Calculated properties

Within optB88-vdW//r2SCAN+rVV10, the reaction [C4H9S]* + MoCl5 → Cl* + [C4H9S]MoCl4 at a full inhibitor layer of butanethiol (bound by BuSH + OH* → C4H9S* + H2O; 2.7 per nm²), less one molecule per cell, on a-TiO₂ (4.1 OH/nm²) (1.46 nm² surface unit cell) (remark: not checked against measurements; one patch of a glass that a learned potential made; the separated products may be too high) is found to have an overall reaction energy, separated reactants to separated products of -0.50 eV.
the reaction cyclo[CH2CH2CH2CH2CH2]* → cyclo[CH2CH2CH2CH2CH]* + H* on Ru(10-15) was studied in rev-vdW-DF2 (remark: not checked against measurements), where its reaction energy E_rxn, non-interacting separate adsorbates equals -0.57 eV.
Within r2SCAN on r2SCAN+rVV10 geometries, the reaction Si-CH3 + HF → Si-F + CH4 of one molecule with one Si-CH3 bond in hydrogenated amorphous silicon carbonitride (SiCN:H) with 39% H (modelled as Si36N22C28H54) (at one 1.87 Å bond picked as typical, with the attacked Si bonded to 2 N and 2 C, and the leaving C to 3 H and 1 Si at angles of 107°, 111° and 115° to the bond) (remark: the same calculation in r2SCAN+rVV10 missed its lab check on reaction energies; the glass is a bond-switching model) is found to have a ΔE_rxn (vs. free molecule + empty glass, by-product removed to the gas phase, negative = favourable) of -1.88 eV.
Within optB88-vdW//rev-vdW-DF2, the surface reaction Mo(PF₃)₃_ads → Mo(PF₃)₂_ads + PF₃_ads over Mo(110) (remark: this method puts whole depositions too far uphill) is found to have a reaction energy E_rxn, non-interacting separate adsorbates of -0.91 eV.
Within RPBE//rev-vdW-DF2, the breakup of surface-bound SiF₂I into surface-bound SiF₂ and I fragments on (021)-oriented, Si-terminated C49 TiSi₂ (crystal axes chosen so that a < c < b) (remark: not checked against measurements; a pose with a barely broken bond is lower) is found to have a reaction energy E_rxn, non-interacting separate adsorbates of -0.54 eV.
Within r2SCAN+rVV10//rev-vdW-DF2, the reaction Ti(N(CH3)2)2Cl2* → Ti(N(CH3)2)2Cl* + Cl* on Al-terminated γ-TiAl(110) (remark: this method puts whole depositions too far uphill; the slab's lower magnetic state isn't used) is found to have a reaction energy E_rxn, non-interacting separate adsorbates of 0.30 eV.
Within rev-vdW-DF2, the dissociation of SiI₂CH₃* into SiICH₃* and I* on the Si-terminated TiSi(210) surface (lattice parameters b < c < a) (remark: not checked against measurements) is found to have a reaction energy E_rxn, non-interacting separate adsorbates of 0.03 eV.
The reaction Si-O + HCl → Si-Cl + H-O of one molecule with one Si-O bond in PSG with a cation fraction P/(P + Si) of 1/9 (model Si₃₂P₄O₇₄) (attack at the Si of one SiO4 unit, 1.63 Å bond taken as typical, leaving O shared by 2 Si with a bridging angle of 156°) was studied in PBE0-D3(BJ) on r2SCAN+rVV10 geometries (remark: the same calculation in r2SCAN+rVV10 missed its lab check on reaction energies; the glass is a bond-switching model), where its energy of reaction from the separated gas molecule and glass, negative when energetically favored equals 0.59 eV.
NH₂N(ads) → NH₂(ads) + N(ads) on the Cu(111) surface was studied in optB88-vdW//rev-vdW-DF2 (remark: not checked against measurements), where its reaction energy E_rxn, non-interacting separate adsorbates equals 0.00 eV.
Within optB88-vdW//rev-vdW-DF2, MoNBr* decomposition to MoN* + Br* over Mo/N-terminated β-Mo₂N(001) (remark: this method puts whole depositions too far uphill) is found to have a reaction energy E_rxn, non-interacting separate adsorbates of 0.42 eV.
The reaction Cl* + H* → HCl(g) (recombinative desorption) at neighbouring atoms of two dimers in one row (Si-Cl and Si-H) on otherwise H-covered Si(001)-2×1 at ε∥ = −3.0% (surface cell area 2.22 nm²) was studied in RPBE//r2SCAN+rVV10 (remark: not checked against measurements; a state with two lone dangling bonds may have a lower, spin-polarized form), where its energy change of reaction, final state = separated products equals 2.78 eV, its E_rxn, adsorbed final state, no desorption equals 2.80 eV and its product desorption energy equals -0.02 eV.
Within rev-vdW-DF2, the reaction Al(C2H5)3Cl* → Al(C2H5)2Cl* + C2H5* on Al/Rh-terminated RhAl(110) (remark: this method puts whole depositions too far uphill) is found to have a reaction energy E_rxn, non-interacting separate adsorbates of -0.82 eV.
The reaction In (adatom) + Ga (top layer) → In (top layer) + Ga (adatom) (an adatom's exchange into the top layer) on clean GaAs(110) (1.35 nm² cell) was studied in rev-vdW-DF2//r2SCAN+rVV10 (remark: not checked against measurements), where its ΔE_rxn equals 0.44 eV.
Within rev-vdW-DF2//r2SCAN+rVV10, the reaction N-H* + HfCl4 → N-HfCl3* + HCl on amorphous Si3N4 with 4.3 F and 4.3 NH per nm² (1.16 nm² cell) (remark: not checked against measurements; its edge-sharing tetrahedra may be unusually reactive; one patch of a glass that a learned potential made; the slab has a lower form) is found to have an energy change of reaction from isolated reactants to adsorbed products of 0.08 eV, an overall reaction energy, separated reactants to separated products of 0.37 eV and a by-product desorption energy of 0.29 eV.
CHCHC(ads) → CHC(ads) + CH(ads) on N-covered Rh(111), initial N coverage 4.0 atoms nm⁻² (1.01 nm² surface supercell) was studied in r2SCAN+rVV10//rev-vdW-DF2 (remark: not checked against measurements; the slab's lower magnetic state isn't used), where its reaction energy E_rxn, non-interacting separate adsorbates equals 0.21 eV.
Within rev-vdW-DF2//r2SCAN+rVV10, the reaction Ga (adatom) + In (top layer) → Ga (top layer) + In (adatom) (an adatom's exchange into the top layer) on clean InP(110) (1.47 nm² cell) (remark: not checked against measurements) is found to have a ΔE_rxn of -0.43 eV and a ΔE_rxn, product at the best site found of -0.51 eV.